Computed values

MoSSe in P3m1, neutral S monovacancy (VS) (site 2 of 4), 36-site supercell, all Δμ = 0 relative to the elemental phases
functional: PBE+D3(BJ)
formation energy: 3.42 eV

MnCoB$_2$ in I$\bar{4}$m2, neutral B monovacancy (VB) (site 2 of 2), 32-site supercell, all Δμ = 0 relative to the elemental phases
functional: PET-OMat-S (machine-learned potential)
formation energy: 1.64 eV

TaNbC$_2$ in R$\bar{3}$m, neutral O interstitial defect (O$_\text{i}$), 28-site supercell, all Δμ = 0 relative to the elemental phases
functional: MACE-MPA-0 (machine-learned potential)
formation energy: 2.27 eV

NaSbO$_2$ in C2/c, neutral Na monovacancy (VNa), 32-site supercell, all Δμ = 0 relative to the elemental phases
functional: LAK
remark: doubtful: it includes the strain energy of another functional's geometry
formation energy: 3.39 eV

MgZnO$_2$ in R$\bar{3}$m, neutral Mg monovacancy (VMg), 28-site supercell, all Δμ = 0 relative to the elemental phases
functional: DFT (PBE)
formation energy: 7.00 eV

LaY in R3m, neutral C interstitial defect (C$_\text{i}$), Y-rich case, periodic cell with 24 atoms
functional: r2SCAN meta-GGA
formation energy: -0.75 eV

orthorhombic perovskite BaTiO$_3$, neutral interstitial O (O$_\text{i}$), +2.4% biaxial (001) strain, 30-atom supercell, elemental reference states
functional: RPBE
remark: doubtful: it includes the strain energy of another functional's geometry
formation energy: 2.86 eV

PbCl2 in Fm-3m, neutral Pb vacancy, 24-atom cell, Cl-rich
functional: r2SCAN meta-GGA
formation energy: 2.09 eV

Ge$_3$C in R3m, neutral Ge monovacancy (VGe) (next to 1 C), Ge-rich case, periodic cell with 28 atoms
functional: DFT (PBE)
formation energy: -0.03 eV

PtNi$_3$Si$_4$ in Pmc2$_1$, neutral Ni monovacancy (VNi) (site 1 of 3), 32-site supercell, all Δμ = 0 relative to the elemental phases
functional: DFT (PBE)
formation energy: 2.00 eV

GeSi2N4 in Pm, neutral Ge vacancy (site 2 of 2), 28-atom cell, from the pure elements
functional: DFT (PBEsol)
formation energy: 9.36 eV

CsCu2Br3 in Cmcm, neutral Cs vacancy, 24-atom cell, from the pure elements
functional: DFT-LDA
remark: doubtful: it includes the strain energy of another functional's geometry
formation energy: 4.04 eV

Ge$_3$Si$_3$N$_8$ in P$\bar{6}$, neutral N monovacancy (VN) (next to 2 Ge and 1 Si), 28-site supercell, all Δμ = 0 relative to the elemental phases
functional: DFT (PBEsol)
remark: doubtful: it includes the strain energy of another functional's geometry
formation energy: 3.16 eV

HfSiC$_2$ in R3m, neutral H interstitial defect (H$_\text{i}$), 28-site supercell, all Δμ = 0 relative to the elemental phases
functional: rSCAN
remark: doubtful: it includes the strain energy of another functional's geometry
formation energy: 0.93 eV

Zn$_2$HfSnO$_6$ in R3, neutral Sn-on-Hf antisite (SnHf), 40-site supercell, all Δμ = 0 relative to the elemental phases
functional: MACE-MPA-0 (machine-learned potential)
formation energy: 5.66 eV

beta-Si$_3$N$_4$, neutral interstitial N (N$_\text{i}$), N-rich case, periodic cell with 28 atoms
functional: DFT (PBE)
remark: doubtful
formation energy: 5.13 eV

ZnCd$_2$Hg$_3$S$_3$Te$_3$ in Cm, neutral Ar interstitial defect (Ar$_\text{i}$), 36-site supercell, all Δμ = 0 relative to the elemental phases
functional: r2SCAN+D4
remark: doubtful: it includes the strain energy of another functional's geometry
formation energy: 1.43 eV

NiAs-type SnCu, neutral Sn-on-Cu antisite (SnCu), Cu-rich case, periodic cell with 32 atoms
functional: r2SCAN+D3(BJ)-ATM
remark: doubtful
formation energy: 1.45 eV

Ge2Sn3 in C2/m, neutral Sn vacancy (next to 4 Sn), 30-atom cell, Sn-rich
functional: revPBE+D3(BJ)
remark: doubtful: it includes the strain energy of another functional's geometry
formation energy: 1.17 eV

TaVC in P3m1, neutral vanadium-on-Ta antisite, 27-site supercell, all Δμ = 0 relative to the elemental phases
functional: DFT-LDA
remark: doubtful: it includes the strain energy of another functional's geometry
formation energy: 0.45 eV

NbWS$_4$ in P$\bar{6}$m2, neutral interstitial W (W$_\text{i}$), 24-site supercell, all Δμ = 0 relative to the elemental phases
functional: PET-OMat-S (machine-learned potential)
remark: doubtful: it includes the strain energy of another functional's geometry
formation energy: 0.14 eV

Au$_3$Ag$_5$ in P$\bar{6}$m2, neutral Ag monovacancy (VAg) (site 2 of 3), Ag-rich case, periodic cell with 24 atoms
functional: DFT (PBEsol)
remark: doubtful: it includes the strain energy of another functional's geometry
formation energy: 1.38 eV

HfZr$_3$O$_8$ in Amm2, neutral O monovacancy (VO) (site 1 of 6), 24-site supercell, all Δμ = 0 relative to the elemental phases
functional: MACE-MPA-0 (machine-learned potential)
formation energy: 5.70 eV

PdS$_2$, neutral S-on-Pd antisite (SPd) in a sheet, S-rich case, periodic cell with 24 atoms
functional: DFT (PBEsol)
formation energy: 0.83 eV

Zr$_3$NbC$_4$ in R$\bar{3}$m, neutral interstitial C (C$_\text{i}$), 32-site supercell, all Δμ = 0 relative to the elemental phases
functional: PET-OMat-S (machine-learned potential)
formation energy: 3.73 eV

BaNb$_2$V$_2$O$_{11}$ in R$\bar{3}$m, neutral vanadium monovacancy (v$_\text{V}$), 32-site supercell, all Δμ = 0 relative to the elemental phases
functional: DFT (PBE)
formation energy: 15.23 eV

Pb$_4$SnS$_4$Te in Cm, neutral interstitial Te (Te$_\text{i}$), 30-site supercell, all Δμ = 0 relative to the elemental phases
functional: PW91
remark: doubtful: it includes the strain energy of another functional's geometry
formation energy: 3.53 eV

Bi$_2$Sb$_2$Se$_3$Te$_3$ in P1, neutral Te-on-Se antisite (TeSe) (next to 1 Bi and 2 Sb), 30-site supercell, all Δμ = 0 relative to the elemental phases
functional: DFT-LDA
remark: doubtful: it includes the strain energy of another functional's geometry
formation energy: 0.20 eV

thenardite (Na2SO4) in Fddd, neutral S vacancy, 28-atom cell, from the pure elements
functional: MACE-MPA-0+D3(BJ) (machine-learned potential)
formation energy: 14.76 eV

NbRu$_3$Al$_2$ in Cmmm, neutral Nb-on-Ru antisite (NbRu) (14-fold site), 24-site supercell, all Δμ = 0 relative to the elemental phases
functional: DFT (PBEsol)
formation energy: 1.49 eV

GeSi$_{15}$ in Cm, neutral interstitial Ge (Ge$_\text{i}$), Si-rich case, periodic cell with 48 atoms
functional: DFT (PBE)
remark: doubtful: it includes the strain energy of another functional's geometry
formation energy: 0.91 eV

alpha-Pt$_2$Si, neutral Si monovacancy (VSi), Pt-rich case, periodic cell with 24 atoms
functional: DFT (PBEsol)
formation energy: 0.62 eV